Simulation summary

FeNi3 (Pmmn), Fe and Ni on each other's sites, charge: 0 by DFT-r2SCAN → energy to exchange two nearby atoms 0.59 eV
RhAs2 (rhodium diarsenide) (P21/c), pair of As_Rh and Rh_As antisite defects, charge: 0 by DFT-r2SCAN → energy to exchange two nearby atoms 4.30 eV
ScCuGe (P-62m), Cu and Ge on each other's sites, charge: 0 by DFT-r2SCAN → energy to exchange two nearby atoms 1.70 eV
LiPbP3O9 (P-1), Li and Pb on each other's sites, charge: 0 by DFT-r2SCAN (remark: ends as another defect, in which an exchanged atom lies far from the site that it was given) → energy to exchange two nearby atoms 1.30 eV
hexagonal GaTe (P63/mmc), Ga and Te on each other's sites, charge: 0 by r2SCAN+rVV10 → energy to exchange two nearby atoms 3.11 eV
Zn4V2O9 (P21), V–Zn exchange defect, charge: 0 by DFT-r2SCAN → energy to exchange two nearby atoms 1.98 eV
Gd4Zr3O12 (P-1), Gd and Zr on each other's sites, charge: 0 by DFT-r2SCAN → energy to exchange two nearby atoms 0.38 eV
tetragonal Nb3Si, pair of Nb_Si and Si_Nb antisite defects, charge: 0 by DFT-r2SCAN → energy to exchange two nearby atoms 3.24 eV
orthorhombic lanthanum yttrium oxide (Pnma), pair of La_Y and Y_La antisite defects, charge: 0 by DFT-r2SCAN → energy to exchange two nearby atoms 0.98 eV
VFe5 (P4/mmm), Fe and V on each other's sites, charge: 0 by DFT-r2SCAN → energy to exchange two nearby atoms -0.34 eV
Hg2ZnS3 (P3m1), pair of Hg_Zn and Zn_Hg antisite defects, charge: 0 by DFT-r2SCAN → energy to exchange two nearby atoms -0.36 eV
orthorhombic iron disilicide, pair of Fe_Si and Si_Fe antisite defects, charge: 0 by DFT-r2SCAN → energy to exchange two nearby atoms 3.73 eV
19H-silicon carbide, pair of C_Si and Si_C antisite defects, charge: 0 by DFT-r2SCAN → energy to exchange two nearby atoms 6.02 eV
Hf2Al (I4/mcm), pair of Al_Hf and Hf_Al antisite defects, charge: 0 by DFT-r2SCAN → energy to exchange two nearby atoms 1.94 eV
Ca2CuFeO3S (P4/nmm), pair of Cu_Fe and Fe_Cu antisite defects, charge: 0 by DFT-r2SCAN → energy to exchange two nearby atoms 2.08 eV
L12 Ni3Pt (Pm-3m), Ni and Pt on each other's sites, charge: 0 by DFT-r2SCAN → energy to exchange two nearby atoms 0.29 eV